First-principles data

1. reaction Cu(iPr-amd)* + O* → Cu* + CH3CH(CH3)NC(CH3)(O)NCH(CH3)CH3* on Cu(111), iPr-amd: N,N'-diisopropylacetamidinate: rev-vdW-DF2 length of the breaking Cu-N bond in the transition state 4.03 angstrom, transition-state C–O distance for the bond being formed 1.68 angstrom, transition-state imaginary-mode wavenumber with immobile slab atoms, sign dropped 360 cm^-1, net adsorbate charge at the transition state from Bader analysis -1.32 e, E_ZPE(TS) − E_ZPE(IS) -0.06 eV